{"formula": "β-Ga2O3", "case": "v_O–Ca_Ga, on the Ga site with 4 O neighbours at a mean 1.84 Å and the O site with 3 Ga neighbours at a mean 1.91 Å, net spin 1 μB at charge +2 and 0 μB at charge +1, in a metastable form at charge +1", "xc": "r2SCAN", "remark": "one charge would lose its carrier to a band; from an extrapolated curve; such values missed their lab check", "energy released on relaxing charge state +2 from the equilibrium geometry of charge state +1 to its own [eV]": 0.91, "Huang–Rhys factor for lattice relaxation after the charge-state change +1 → +2, evaluated in charge state +2": 26}
{"formula": "wurtzite ZnO co-doped with Na (8.33% of cation sites) and Ga (8.33% of cation sites)", "case": "stress-free, one quasi-random Zn40Na4Ga4O48 cell, lowest unconstrained path found for polarization reversal in 48 formula units", "xc": "r²SCAN+rVV10", "remark": "not checked against measurements", "polarization switching barrier [meV per formula unit]": 53.0}
{"formula": "C in place of O in the a-Al2O3 stack between TiN(001) electrodes, with an added 5.2 O/nm²", "case": "8.7 Å from the electrode's outer plane at interface 1, in the amorphous Al2O3, at a site bonded to 3 Al, 8.6×10¹³ per cm²", "xc": "LAK", "remark": "one site in one model; includes another atom's leaving its site; includes a wider rearrangement of the stack; a lone defect's would differ; not checked against measurements", "formation energy E_form at the metal electrode's Fermi level (chemical potentials from graphite and the O2 molecule) [eV]": 8.78}
{"formula": "Ti grain-boundary diffusion in the Σ = 11 (332)[1-10] symmetric tilt GB of FCC Al", "xc": "PBEsol", "remark": "the same calculation in r2SCAN missed its lab check", "relative energy of substitutional Ti, referenced to the most stable Ti state there [eV]": 0.00, "substitutional titanium–aluminum vacancy pair energy relative to the most stable titanium state there [eV]": 0.44, "energy penalty for Ti as an interstitial or interstitialcy relative to its most stable state there [eV]": 0.45}
{"formula": "reaction Cu(P(CH3)3)Cp(g) + 1/2 N2H4(g) → Cu(s) + CpH(g) + P(CH3)3(g) + 1/2 NHNH(g)", "xc": "rev-vdW-DF2", "remark": "this method missed its lab check, putting depositions too far uphill", "electronic energy of reaction [eV]": 0.32, "reaction free energy at 200 °C with each gas at 1 bar [eV]": -0.43, "reaction free energy at 300 °C with each gas at 1 bar [eV]": -0.56, "reaction free energy at 400 °C with each gas at 1 bar [eV]": -0.69}
{"formula": "HI(ads) on (Ni,Si)-terminated NiSi(111) with I preadsorbed at 6.0 nm⁻²", "case": "1.16 nm² cell", "xc": "optB88-vdW//rev-vdW-DF2", "remark": "the same calculation in rev-vdW-DF2 missed its lab check on clean surfaces; an adsorbed state may be short-lived", "adsorption energy, with more negative values meaning stronger binding [eV]": -0.34, "coverage-induced change in adsorption energy from the clean surface (positive if weaker) [eV]": 0.08}
{"formula": "polar orthorhombic (Pca21) ZrO2 with Sc on 12.5% of the cation sites and W on 6.25% of the cation sites", "case": "stress-free, one quasi-random Zr26Sc4W2O64 cell", "xc": "r²SCAN+rVV10", "O effective coordination number": 3.3, "average length of bonds to O [Å]": 2.118}
{"formula": "aqueous cleavage of the Zn-O bond of Zn(OH)(H2O)2-OSn(OH)3 (a cluster model of an oxide of In, Ga, Zn or Sn, such as IGZO or ITO) by water", "case": "3 further explicit waters, in pure water, hydrolysis", "xc": "ωB97M-V/SMD//B3LYP-D4", "remark": "this method missed its lab check; includes the metal's uptake of water; the metal may hold too few waters; forms with a further bridge, which can be much lower, were left out", "ΔGRC relative to isolated reactants (T = 25 °C) [kJ mol⁻¹]": -102.5, "G(TS) − ΣG(isolated reactants) for Zn–O bond cleavage at 25 °C [kJ mol⁻¹]": -69.7, "relative free energy of the product complex (PC) at 25 °C, with the sum of the isolated reactants set to zero [kJ mol⁻¹]": -70.3}
{"formula": "parallel CdI2-type ZnCl2-on-HfS2 bilayer in AbC AbC registry", "case": "sites lettered from the bottom, anions in capitals, strained to a common lattice", "xc": "rev-vdW-DF2", "remark": "not checked against measurements", "absolute VBM position (referenced to the vacuum above) [eV]": -6.388, "EC − E_vac,top [eV]": -5.301}
{"formula": "perovskite SrZrO3 supercell of 8 formula units with 1 Zr replaced by Zn and 1 O removed", "case": "lowest arrangement found, stress-free, space group P1, pseudocubic axes a ≤ b ≤ c", "xc": "PBEsol", "remark": "the same calculation in PBEsol on the r2SCAN+rVV10 structure missed its lab check", "clamped-ion permittivity ε∞,a": 4.54, "relative permittivity at optical frequencies for E ∥ b": 4.59, "high-frequency dielectric constant along c": 4.60}
{"formula": "Tl-doped Si3Ge (P-4m2, 1.5×10²¹ cm⁻³, 4.17% of Si sites substituted)", "case": "ordered alloy, periodic array of neutral dopants, site beside 2 Si and 2 Ge, at the undoped r2SCAN lattice, site symmetry mm2, no spin-orbit coupling", "xc": "LAK on r²SCAN geometries", "remark": "not checked against measurements; another form is close in energy, and other methods may prefer it; the band is ill-defined at some k-points; the Fermi level is uncertain", "hole Fermi energy measured down from the top of the valence band [eV]": 0.379, "depth of EF below the CB edge [eV]": 1.017}
{"formula": "hexagonal GeO2", "case": "N_O–Al_Ge, charge +1, spin 1/2, about C1 symmetry, nucleus: N with 1 O at 1.33 Å, 1 Ge at 1.92 Å and 1 Al at 1.94 Å, part of the defect and with the most spin", "xc": "HSE06", "principal component of A(¹⁴N) with the smallest absolute value [MHz]": 3.12, "principal component of A(¹⁴N) with the second-largest magnitude [MHz]": 5.48, "largest-magnitude principal value of the ¹⁴N hyperfine tensor [MHz]": 110, "part of the ¹⁴N hyperfine constant a_iso due to core-electron spin polarization [MHz]": -35.1}